Computed values

| compound | theory | remark | thermochemical threshold energy at 0 K [eV] |
|---|---|---|---|
| the gas-phase dissociative electron attachment e⁻ + TaMeCl → TaCl⁻ + CH3 | B2GP-PLYP-D3(BJ)//ωB97X-D3(BJ) | not checked against measurements; includes a large, rough spin-orbit shift; a ground state's spin is unsure | 1.85 |